Simulation summary

Task: estimate the PW91 result for WN2 in P63/mmc (-1.2% uniaxial strain along [0001]).
Answer: calculated smallest direct gap 1.615 eV

Q: What does HSE06@PBE give for orthorhombic Ba1 Cl2 F2 Sr1 in Imma, orthorhombic (+1% uniaxial strain along [010])?
A: The calculated smallest direct gap is 7.095 eV.

Q: What does PBE0 give for cubic Li3Bi?
A: The calculated smallest direct gap is 2.382 eV.

Q: What does HSE06@PBE give for rhombohedral Ca1 F4 Pb1 in R-3m, rhombohedral?
A: The calculated smallest direct gap is 6.210 eV.

Task: estimate the HSE06 result for trigonal Ge2 Sb1 Sc1 Se5 in P3m1, trigonal.
Answer: calculated smallest direct gap 0.985 eV

Task: estimate the PW91 result for hexagonal Mo1 S1 Se1 in P-6m2, hexagonal (+3.6% shear strain between [1-100] and [11-20]).
Answer: calculated smallest direct gap 0.850 eV

Task: estimate the SCAN result for a two-dimensional crystal of C (+1.2% uniaxial strain in its plane, at right angles to a shortest lattice vector) (remark: doubtful: the gap is so narrow that the bands may be crossed or inverted).
Answer: calculated smallest direct gap 0.018 eV

Task: estimate the HSE06@PBE result for a two-dimensional crystal of Cl1 O1 Y1.
Answer: calculated smallest direct gap 6.706 eV